DFT results

spline MEAM (force field) run on hexagonal diamond Si [P63/mmc], -1% biaxial strain in the (11-20) plane finished: energy relative to the unstrained cell = 2.494 meV/atom, mean in-plane stress, positive in tension = -1.961 GPa
DFT-PBEsol run on ordered Mg₀.₂₅Hg₀.₅Zn₀.₂₅Se [R3m, no. 160], [0001] axis strained by +2.4%, remaining dimensions unchanged finished: energy relative to the unstrained cell = 4.003 meV/atom, uniaxial stress, positive in tension = 2.006 GPa
WC run on NaICl₂ [C2/c, no. 15], ε_biax = +2% in the (001) plane finished: energy relative to the unstrained cell = 0.605 meV/atom, mean in-plane stress, positive in tension = 0.271 GPa
SevenNet-0 (machine-learned potential) run on chalcopyrite MgGeP₂, ε_biax = -2% in the (100) plane finished: energy relative to the unstrained cell = 3.802 meV/atom, mean in-plane stress, positive in tension = -1.346 GPa
DFT-r2SCAN run on ordered ZnSn₀.₅Si₀.₅N₂ [I-4, no. 82], ε_biax = +2% in the (001) plane finished: energy relative to the unstrained cell = 6.202 meV/atom, mean in-plane stress, positive in tension = 4.128 GPa
DFT-PBEsol run on Ca₆ZrSe₈ [Fm-3m, no. 225], ε_biax = -0.75% in the (001) plane finished: energy relative to the unstrained cell = 1.072 meV/atom, mean in-plane stress, positive in tension = -0.887 GPa
MEAM (force field) run on Ir, +0.8% axial strain in the [110] direction finished: energy relative to the unstrained cell = 1.599 meV/atom, uniaxial stress, positive in tension = 4.471 GPa
DFT-r2SCAN run on Cs₂SnCl₂I₂ [I4/mmm, no. 139], +1.6% biaxial (100) strain at constant perpendicular cell length finished: energy relative to the unstrained cell = 2.322 meV/atom, mean in-plane stress, positive in tension = 0.514 GPa
DFT-r2SCAN run on CsInBr₃ [Imm2, no. 44], ε_biax = -3% in the (001) plane finished: energy relative to the unstrained cell = 5.680 meV/atom, mean in-plane stress, positive in tension = -0.734 GPa
PET-MAD-S 1.6+D3(BJ) (machine-learned potential) run on BiSbTe5 [Cm], -2% uniaxial strain along [010] finished: energy relative to the unstrained cell = 2.016 meV/atom, uniaxial stress, positive in tension = -0.886 GPa
GFN1-xTB (tight binding) run on 27R-SiC, ε_biax = +0.8% in the (0001) plane finished: energy relative to the unstrained cell = 2.190 meV/atom, mean in-plane stress, positive in tension = 3.827 GPa
PET-OMAD-S+D3(BJ) (machine-learned potential) run on SrMg₂N₂ [P-3m1, no. 164], ε_biax = -1% in the (0001) plane finished: energy relative to the unstrained cell = 2.138 meV/atom, mean in-plane stress, positive in tension = -2.548 GPa
DFT-r2SCAN run on ferroelectric orthorhombic HfO₂, [010] axis strained by -3%, remaining dimensions unchanged finished: energy relative to the unstrained cell = 13.84 meV/atom, uniaxial stress, positive in tension = -12.99 GPa
DFT (LDA) run on AgCNS [Pnnm, no. 58], +1.5% biaxial (001) strain at constant perpendicular cell length finished: energy relative to the unstrained cell = 1.627 meV/atom, mean in-plane stress, positive in tension = 0.909 GPa
DFT-r2SCAN run on zinc-blende ZnS [F-43m, no. 216], [001] axis strained by +2%, remaining dimensions unchanged finished: energy relative to the unstrained cell = 2.593 meV/atom, uniaxial stress, positive in tension = 2.105 GPa
HSE06+D3(BJ) run on Hf2SnPtSe8 [P2/m], -1.2% uniaxial strain along [100] finished: energy relative to the unstrained cell = 0.813 meV/atom, uniaxial stress, positive in tension = -1.002 GPa